{"compound": "wurtzite CoO(0001) with 5.7 bridging OH per nm² (a model of cobalt's native oxide) versus amorphous SiO2 with 4.1 OH per nm²", "system": "initial uptake of tricarbonyl(trimethylenemethane)ruthenium with no inhibitor, precursor at 10 Pa", "method": "transition-state theory on optB88-vdW//r²SCAN+rVV10 (no better than guessing on published processes)", "remark": "r2SCAN+rVV10 missed its lab check on sticking probabilities; first steps on ideal surfaces, not a film's selectivity; one patch of a glass that a learned potential made; the limits are for a further step that takes 1 s or no time; the reference surface relaxed to a lower form; the slab has a lower form; this approach missed its lab check on selectivity; this method nearly closes the oxide's gap; uptake on oxidised Co is rough", "lower-bound estimate of the decadic logarithm of the uptake-rate ratio of oxidised Co to SiO₂ at 150 °C": -6.3, "lower-bound estimate of the decadic logarithm of the uptake-rate ratio of oxidised Co to SiO₂ at 250 °C": -4.4, "lower-bound estimate of the decadic logarithm of the uptake-rate ratio of oxidised Co to SiO₂ at 350 °C": -3.0, "upper limit of log10 of the uptake rate on oxidized Co over that on SiO₂ at 150 °C": -2.9, "upper limit of log10 of the uptake rate on oxidized Co over that on SiO₂ at 250 °C": -0.1, "upper limit of log10 of the uptake rate on oxidized Co over that on SiO₂ at 350 °C": 2.2}